crystal & case & theory & remark & Mo 3d core-level shift in the initial-state approximation, with respect to the same atom in the absence of the defect [eV] & final-state term of ΔEB(Mo 3d) relative to the same atom in the defect-free model [eV] \\
\hline
amorphous SiO2 film on a monolayer of MoS2 & Mo atom (bonded to 5 S at 2.35 to 2.39 Å; 2.4 Å from the defect's centre; 3.0 Å into the monolayer MoS2 from the other interface) at an S vacancy (charge -1; spin moment 1 μB; 1.5 Å into the monolayer MoS2 from the interface) in a stack & PBEsol ΔSCF on HSE06+D3(BJ) geometries & atoms' shifts narrowly missed their lab check; one small model of the interface; includes a wider rearrangement of the stack; atoms move off their sites & -0.63 & -0.10 \\